Computed values

* BaPbSe2 [P63/mmc]: PBEsol average volume per atom 31.5 A^3/atom
* CaAuAgGe2 [F222]: r2SCAN+D3(BJ) average volume per atom 19.9 A^3/atom
* La3TeS2 [P-3m1]: HSE06 min. optical phonon freq. at Γ (imag. as negative) 83.11 cm⁻¹
* BaSrO4 [Cmmm]: r2SCAN min. optical phonon freq. at Γ (imag. as negative) -89.64 cm⁻¹, ε∞ (isotropic average) 3.236, zero-frequency electronic refractive index (directional average) 1.799
* Zr5Cd [P4/mmm]: PET-MAD-S 1.6 (machine-learned potential) formation enthalpy -0.04 eV/atom
* NaCuC2 [P4/mmm]: HSE06 theoretical lowest direct bandgap 2.305 eV
* Al2AsSb [R3m]: r2SCAN a 4.192 Å, lattice constant c 41.15 Å, crystallographic density Dx 3.988 g/cc, mean nearest-neighbour (NN) spacing 2.529 Å
* CoNi5 [P4/mmm]: HSE03 net magnetization 1.05 μB/atom
* In7N3As3Sb [Imm2], under uniaxial strain of -2.4% in the [001] direction: r2SCAN+D3(BJ) average volume per atom 22.5 A^3/atom
* Cd2SeS [P3m1]: HISS frequency of the highest optical mode at Γ in the computed cell 277.7 cm⁻¹
* Y2CuO2 [I4/mmm]: PBEsol electronic density of states near the Fermi level (within about 0.2 eV) 0.224 states/eV per atom, shear modulus (VRH average) 29.03 GPa, VRH-averaged elastic modulus E 77.84 GPa, single-crystal elastic constant C11 148.2 GPa, single-crystal elastic constant C12 70.78 GPa, single-crystal elastic constant C13 42.51 GPa
* Sc2Hf2O7 [C2/m]: evGW@r2SCAN theoretical E_gap 6.78 eV
* Sr3SeTe2 [C2/m]: r2SCAN ε∞ (isotropic average) 5.152, zero-frequency electronic refractive index (directional average) 2.270
* TiO2 [P3221]: HSE06 theoretical lowest direct bandgap 5.153 eV; vs observed: TiO2 (anatase, I41/amd): smallest direct gap 3.5 eV
* AlVO4 [F-43m]: OFR2 average volume per atom 21.0 A^3/atom
* ZnCd3Te4 [P-43m]: AM05 (remark: doubtful: it includes the strain energy of another functional's geometry) mixing enthalpy with respect to F-43m CdTe and F-43m ZnTe 7.301 meV/atom